| Compound | Symmetry | Case | Method | Remark | Result |
|---|---|---|---|---|---|
| CaPdMnGe2 | I-4m2 | (100) surface, 6.2 Å film | MS0 | doubtful: it includes the strain energy of another functional's geometry | surface energy γ 1.2 J/m2 |
| IrMg4RhSn2 | P-6m2, No. 187 | neutral V_Sn (next to 3 Rh), calculated in a cell of 32 atoms | HSE03 | - | mean density of states in a window of roughly ±0.4 eV centred on E_F 0.382 states/eV per atom |